Simulation summary

Ti5Nb2Rh (Fmm2) | DFT (r2SCAN) | CIELAB lightness: 82 | color coordinate a*: -3 | b* value: 4 | metric chroma C*ab: 5
Cs2InO12Pu3 (R-3m) | DFT (r2SCAN) | conduction-band density-of-states effective mass: 1.8 m₀ | electron effective density of states (Nc) at 300 K: 6.1e+19 per cm³ | energy separation to the next conduction band of the same spin: 0.00 eV | E_CBM(opposite spin) − E_CBM: 0.50 eV | mh: 7.3 m₀ | valence-band density-of-states effective mass: 5.8 m₀